Simulation summary

PBEsol run on PdCoNi [P-6m2, hexagonal] finished: net moment = 1.0 μB/atom
AM05 run on spinel cadmium indate [Fd-3m, cubic] (remark: doubtful) finished: hole mass (harmonic mean over directions) = 3.464 m_e
PBEsol run on La2AsO2 [I4/mmm] finished: energy of formation = -2.7 eV/atom
PBEsol run on HfZr₃O₈ [I-42m, tetragonal], [110] axis strained uniaxially by -1% finished: energy relative to the unstrained cell = 0.867 meV/atom, uniaxial stress, positive in tension = -2.423 GPa
PET-OMat-S (machine-learned potential) run on Sb3N5 [Cmcm], +2.4% uniaxial strain along [001] finished: volume = 14 Å³/atom
PBEsol run on Fe₂CoMn [P4/mmm, tetragonal] finished: energy of formation = 0.1 eV/atom
PBEsol run on NbW2 [I4/mmm] finished: density of states within about 0.2 eV of the Fermi level = 0.392 states/eV per atom, mean Fermi velocity = 8.388 10⁵ m/s, Drude plasma energy (mean over directions) = 7.135 eV, Drude plasma energy (in the basal plane) = 7.327 eV, Drude plasma energy (along c) = 6.734 eV, resistivity times mean free path, ρλ (mean over directions) = 9.197 10⁻¹⁶ Ω m²
PET-OMat-S (machine-learned potential) run on CdZnS₂ [R3m, rhombohedral], (10-10)-plane biaxial strain: -1.5% (remark: without LO-TO splitting) finished: top optical phonon = 319 cm-1